First-principles data

GGA-PBE predicts that Co$_{2}$NiSi$_{6}$ (P-3m1, #164) (uniaxial strain ∥ [0001]: +1.2%) has a volume per atom of 13.1 Å³/atom.

Experimentally, Mg3Sb2 (P-3m1) has a band gap of 0.8 eV. r²SCAN gives magnesium antimonide (Mg$_{3}$Sb$_{2}$) (Pn-3m, #224) a calculated electronic band gap of 0.76 eV.

PBE+U predicts that C$_{6}$Eu$_{5}$Mn$_{2}$ (R-3m, #166) has a net magnetic moment μ of 2.32 μB/atom.

GGA-PBEsol predicts that NaH2As3O9 (P-1) has a ΔE$_{f}$ of -1.32 eV/atom.

GGA-PBEsol gives a sheet of NbSTe (remark: doubtful) a work function φ of 4.98 eV.

Experimentally, RuO4 (C2/c) has a density of 3.29 g/cm³ (monoclinic, 298 K). r²SCAN+D3(BJ) predicts that ruthenium tetroxide (RuO$_{4}$) (C2/c, #15) has an a-axis length of 9.142 Å, a lattice parameter b of 4.307 Å, a lattice constant c of 8.270 Å, a D$_{calc}$ of 3.768 g/cc and a lattice parameter β (conventional cell) of 116.7 deg.

HSE06@PBE predicts that ordered Ge$_{0.125}$Si$_{0.875}$ (C2/m, #12) (ε$_{biax}$ = +1.5% in the (010) plane, all other strains zero) has a calculated electronic band gap of 1.07 eV.

GFN1-xTB (tight binding) predicts that AgCl$_{2}$Cu (P3m1, #156) ((0001) plane strained biaxially by +3.6%) (remark: doubtful) has a reciprocal of the direction-averaged inverse hole effective mass of 4.856 m_e.

HSE06@PBE predicts that PtSSn (P2$_{1}$3, #198) (strained +2.25% in shear between [110] and [001]) has a calculated minimum vertical band gap of 1.223 eV.

GGA-PBEsol predicts that AgIn$_{3}$O$_{2}$ (R-3m, #166) (remark: without LO-TO splitting) has a highest Γ-point phonon frequency of 478 cm⁻¹.

LDA (VWN) predicts that Ge$_{2}$SbScTe$_{5}$ (P3m1, #156) has a reciprocal of the direction-averaged inverse hole effective mass of 0.136 m_e.

SevenNet-0 (machine-learned potential) predicts that AgAu$_{2}$Bi (F-43m, #216) has a volume per atom of 21.1 Å³/atom.